Calculated properties

compound; symmetry; case; theory; remark; result
beta-gallium sesquioxide; C2/m, No. 12; Zn-H pair (Zn_Ga–H_i), charge +1, spin 1/2, on the Ga site with 4 O at a mean 1.84 Å, about C1 symmetry, nucleus: O with 3 Ga at 1.86 to 2.01 Å, 2.43 Å from the atom with the most spin; PBEsol on HSE06 geometries; -; "Fermi contact hyperfine coupling a_iso of ¹⁷O -31.5 MHz; anisotropic ¹⁷O hyperfine coupling constant b (A∥ = a + 2b) -37.5 MHz; ¹⁷O quadrupole coupling constant 1.50 MHz; Voronoi spin population of the atom 0.236 electrons"
amorphous In-Ga-Zn oxide (In:Ga:Zn = 1:1:2); -; "Ga atom (bonded to 4 O; 2.84 Å from the defect) at interstitial H (charge -1; as a hydroxyl; nearest metals Zn at 2.5 Å, Zn at 2.5 Å, Zn at 2.7 Å, Ga at 2.8 Å and In at 3.1 Å)"; HSE06 on r²SCAN geometries; "such values missed their lab check; a learned potential made the glass; it may ionize in a larger cell; metals trap two of the electrons, and in HSE06 such forms are almost never as stable as charge +1; includes a lasting rearrangement of the glass"; ⁷¹Ga quadrupolar coupling constant C_Q -22.6 MHz
amorphous In-Ga-Zn-O (In:Ga:Zn = 1:3:2); -; O atom (bonded to 3 Ga at 1.80 to 2.10 Å), sample 6, generated by quenching, no defect introduced; r²SCAN with semicore states; "such values missed their lab check; a learned potential made the glass"; ¹⁷O quadrupole coupling constant (C_Q) 5.54 MHz
bare AlN(10-10) surface; -; "surface Al atom (bonded to 3 N, and to B of the adsorbate; level with the adsorbate-free surface's top heavy atom) beside reacted B2H6 (rearranged), adsorbate coverage of 1.08 per nm²"; PBEsol ΔSCF on r²SCAN+rVV10 geometries; "its lab check passed, but had no case like this; other products may be lower"; Al 2p3/2 CLS relative to the substrate component 1.31 eV
monoclinic zirconium(IV) oxide; -; Ga-Si pair (Ga_Zr–Si_Zr), charge -1, C1 symmetry, local vibrational mode: the 3rd highest of 3; r²SCAN; "its lab check passed, but had no case like this; may lie within the host's longitudinal optical band"; "harmonic wavenumber 849 cm⁻¹; harmonic vibrational frequency with silicon-30 substituted for the defect's silicon-28 atom 841 cm⁻¹"
monoclinic HfO2; P21/c; Mg on Hf's site next to Si on Hf's site, charge -1, spin 1/2, about C1 symmetry, nucleus: O with 1 Si at 1.83 Å and 2 Hf at 2.10 to 2.11 Å, 2.47 Å from the atom with the most spin; r²SCAN on HSE06 geometries; "this charge is never the stable one; in a test radical the isotropic part was over 25% off the all-electron value"; "Fermi contact hyperfine coupling a_iso of ¹⁷O -4.53 MHz; anisotropic ¹⁷O hyperfine coupling constant b (A∥ = a + 2b) -4.15 MHz"
solid Zr(C11H19O4)2(NMe2)2 (C11H19O4 has SMILES CC(C)(C)OC(=O)C=C([O-])OC(C)(C)C); -; molecular crystal, space group P-1, Z = 4 in the primitive cell, hypothetical structure based on the Ti analogue; rev-vdW-DF2; -; "mean Zr-O bond length 2.176 Å; mean Zr-N bond length 2.081 Å; shortest O···H contact between neighbouring molecules 2.42 Å; closest intermolecular H···H contact 2.20 Å; shortest C···H contact between neighbouring molecules 2.81 Å"
O vacancy near the interface of HfO2/SiO2 on Si(001) (model 2); -; 0.5 Å into the amorphous SiO2 from interface 1, the upper (001) face of Si against SiO2, total charge 0, reaction: Si-Si + H2O → Si-OH + H-Si; HISS; "one path at one site in one model; the bonds that change differ from those named; not checked against measurements"; "barrier for the forward reaction 2.73 eV; back-reaction barrier, Eb,rev 2.67 eV; energy change of the reaction (products minus reactants) 0.06 eV"
the reaction Ru(MeCp)2* + O* → Ru(MeCp)* + cyclo[C(CH3)(O)CHCHCHCH]* on Ru(0001) precovered with 7.5 O per nm²; -; 1.59 nm² cell; harmonic transition-state theory on r²SCAN+rVV10//rev-vdW-DF2; "the same calculation in rev-vdW-DF2 missed its lab check on clean surfaces' barriers; only an estimate, as no saddle converged; may be too fast, as any rise to the separated fragments isn't counted"; "log₁₀(k1/s⁻¹), forward step, per site with θ = 1 for each adsorbed reactant, T = 200 °C -11.3; log₁₀(k1/s⁻¹), forward step, per site with θ = 1 for each adsorbed reactant, T = 300 °C -7.1; log₁₀(k1/s⁻¹), forward step, per site with θ = 1 for each adsorbed reactant, T = 400 °C -4.0"
amorphous oxide of Ga and Zn in the atomic ratio 1:1; -; "O atom (bonded to 2 Ga and 1 Zn; 3.46 Å from the defect) at an O vacancy (charge +2; the missing O was bonded to 2 Ga and 1 Zn; nearest metals Ga at 1.7 Å, Ga at 2.0 Å, Zn at 2.3 Å, Ga at 2.6 Å and Ga at 2.7 Å)"; LAK on r²SCAN geometries; "such values missed their lab check; a learned potential made the glass"; ¹⁷O quadrupole coupling constant (C_Q) -3.40 MHz
gaseous Fe(CO)3(thf)⁺; -; quartet, cation of: tricarbonyl(tetrahydrofuran)iron; ωB97X-D3(BJ); a ground state's spin is unsure; "distance from the iron centre to a ligand carbon atom 2.005 Å; distance from the iron centre to a ligand oxygen atom 2.016 Å; narrowest C–Fe–C angle 109 °; widest C–Fe–C angle 110 °; smallest ∠(C–Fe–O) 108 °; largest ∠C–Fe–O 113 °"
bimolecular gas-phase insertion step GeH2 + SiH2Cl2 → GeH3SiHCl2; -; -; ωB97X-D3(BJ); -; "entropy of the singlet transition state relative to the separated reactants at 298 K and 1 bar -152.1 J/(mol K); ZPE(TS) − ΣZPE(isolated reactants) for the singlet path 6.0 kJ/mol"
amorphous In-Ga-Zn-O (In:Ga:Zn = 1:3:6); -; "H atom (neighbours Zn at 1.62 Å (which has 3 O), Zn at 1.83 Å (4 O); nearest O at 2.60 and 2.64 Å) at interstitial H (charge -1; as H on metal; nearest metals Zn at 1.6 Å, Zn at 1.8 Å, Ga at 2.5 Å, Zn at 3.1 Å and Zn at 3.3 Å)"; r²SCAN; "such values missed their lab check, which had only other elements; a learned potential made the glass; usually not the lowest form at this charge"; "²H quadrupole coupling constant C_Q 0.047 MHz; electric-field-gradient (EFG) asymmetry η 0.76"
amorphous In-Ga-Zn-O (In:Ga:Zn = 3:1:2); -; "O atom (bonded to 2 In and 2 Ga; 3.58 Å from the defect) at an O vacancy holding two H (charge 0; as two H on metals; the missing O was bonded to 4 In; nearest metals In at 2.1 Å, In at 2.2 Å, In at 2.5 Å, In at 2.5 Å and Ga at 3.6 Å)"; LAK on r²SCAN geometries; "such values missed their lab check; a learned potential made the glass"; ¹⁷O quadrupole coupling constant (C_Q) 3.60 MHz
Cl-decorated V_O near the interface between SiO2 and the polar GaN surfaces; -; 0.7 Å deep in a-SiO2 on Ga-face GaN (0001), interface 1; r²SCAN; "one site in one model; not checked against measurements"; "passivation energy ΔE_pass w.r.t. molecular Cl2 at EF − E_VBM = Eg/2 in GaN (< 0 if exothermic) -3.13 eV; passivation reaction energy (negative if exothermic) from HCl, releasing 1/2 H2, Fermi level at mid-gap of GaN -2.16 eV"
ordered AlSb0.75As0.25; P-43m, No. 215; substitutional Fe on the Al site (Fe_Al), ordered alloy, under the most favorable growth conditions for the defect, Δμ_Fe = -0.1 eV and Δμ_Al = -0.48 eV relative to the elemental phases; r²SCAN+rVV10 with HSE06 band edges; not checked against measurements; "ΔEf(q = +2) with the Fermi energy at the VBM 2.04 eV; ΔEf(q = 0) with the Fermi energy at the VBM 1.46 eV; ΔEf(q = -1) with the Fermi energy at the VBM 2.28 eV; ΔEf(q = -2) with the Fermi energy at the VBM 4.08 eV; defect formation energy E^f for a mid-gap Fermi level 1.46 eV"
disilicon dinitride oxide (Si2N2O); Cmc2_1, No. 36; Al-vacancy pair (Al_Si–V_N), charge-state-specific ground-state geometry; DD-r²SCAN; not checked against measurements; "acceptor ionization energy (0/-) 5.10 eV; pressure coefficient of the energy separation from the VBM up to the (0/-1) level 36 meV/GPa; pressure coefficient of the depth of the (0/-1) charge transition level below the conduction band edge 27 meV/GPa"
bare Ir(111) surface; -; "band of the C-H stretch of CH bonded to two C and Ru (the lower in wavenumber of 2 such; one mode per cell) at the reacting site after the step Ru(EtCp)2 → C14H17Ru* + H* (Ru(EtCp)2 dissociates at a C-H bond of an ethyl's CH3), in-plane cell area of 1.0 nm²"; PBEsol; the product may have lower forms; bond length averaged over the stretching bonds 1.097 Å
gaseous GePhCl3; -; name: trichloro(phenyl)germane; G0W0@ωB97X-D3(BJ)//ωB97X-D3(BJ); -; "vertical ionization energy from occupied level 7 (counted from the HOMO, degenerate levels as one) 12.9 eV; vertical ionization energy from occupied level 8 (counted from the HOMO, degenerate levels as one) 13.3 eV; vertical ionization energy from occupied level 9 (counted from the HOMO, degenerate levels as one) 14.0 eV; vertical ionization energy from occupied level 10 (counted from the HOMO, degenerate levels as one) 14.5 eV; vertical ionization energy from occupied level 11 (counted from the HOMO, degenerate levels as one) 15.1 eV; vertical ionization energy from occupied level 12 (counted from the HOMO, degenerate levels as one) 15.7 eV"
reaction Hf(HCl)Cp(NH)Cl* → HfCp(NH)Cl* + HCl* on Hf/N-terminated HfN(100); -; -; harmonic transition-state theory on rev-vdW-DF2; "this method missed its lab check on barriers; only an estimate, as no saddle converged; a reactant or product has no intact minimum"; "log10 of the rate constant of the forward reaction in s⁻¹ at 200 °C 10.9; log10 of the rate constant of the forward reaction in s⁻¹ at 300 °C 11.1; log10 of the rate constant of the forward reaction in s⁻¹ at 400 °C 11.3"
K atom inserted into amorphous W39Si23N38; -; initially placed in the largest voids and relaxed, averaged over sites; PBEsol on r²SCAN geometries; "the same calculation in r2SCAN missed its lab check; a learned potential made the glass; other atoms move most in some hops; the glass settled further at some sites; single hops understate the barrier to diffusion"; "single-hop diffusion barrier, easiest hop 2.74 eV; transition-state solution energy for the easiest hop, relative to bulk potassium 3.20 eV"
HBr adsorbed on bare Ni(100); -; coverage 1.04 per nm², intact; r²SCAN+rVV10; "this method missed its lab check; at best metastable, as a reacted form is lower in r2SCAN+rVV10"; adsorbate binding energy Eb (more negative = stronger binding) -0.56 eV
amorphous oxide of Ga and Zn in the atomic ratio 2:1; -; "O atom (of a hydroxyl; neighbours Ga at 1.85 Å (which has 4 O), Ga at 1.87 Å (4 O); H at 1.053 Å; 1.05 Å from the defect) at interstitial H (charge +1; as a hydroxyl; nearest metals Ga at 2.2 Å, Ga at 2.4 Å, Ga at 2.6 Å, Ga at 3.1 Å and Zn at 3.3 Å)"; r²SCAN; "not checked against measurements; a learned potential made the glass; without the cell's charged background, about 0.2 eV higher per unit of positive charge; with the core hole its sign may differ"; "initial-state O 1s core-level shift (CLS) from the mean O binding energy in the defect-free film 0.56 eV; initial-state chemical shift of the O 1s XPS binding energy from the same atom's defect-free value 1.23 eV"
amorphous In-Ga-Zn-O (In:Ga:Zn = 1:4:1); -; "H atom (neighbours Zn at 1.72 Å (which has 3 O), Zn at 1.73 Å (3 O), In at 2.36 Å (5 O); nearest O at 2.63 and 2.69 Å) at an O vacancy holding two H (charge 0; as two H on metals; the missing O was bonded to 1 In, 1 Ga and 2 Zn; nearest metals Zn at 1.9 Å, Zn at 2.0 Å, In at 2.2 Å, Ga at 2.3 Å and Ga at 3.6 Å)"; r²SCAN; "such values missed their lab check, which had only other elements; a learned potential made the glass; includes a lasting rearrangement of the glass"; "²H quadrupole coupling constant C_Q -0.040 MHz; electric-field-gradient (EFG) asymmetry η 0.54"